Simulation summary

SrO2 [C2/c], -1.5% biaxial strain in the (001) plane; LDA; theoretical smallest direct gap: 3.182 eV
PtS [P42/m], +1.5% biaxial strain in the (001) plane, other dimensions held; LDA (remark: doubtful: the gap is so narrow that the bands may be crossed or inverted); theoretical smallest direct gap: 0.163 eV; vs measured: unstrained PtS (tetragonal, B17, P42/mmc): optical gap = 0.8 eV (polycrystal)
CsRbLiInH₆ [P3m1], (0001) in-plane biaxial strain of -0.8%; GGA-PBEsol; theoretical smallest direct gap: 1.639 eV
In₃GaAl₂As₆ [Pmm2]; mBJ; theoretical smallest direct gap: 1.274 eV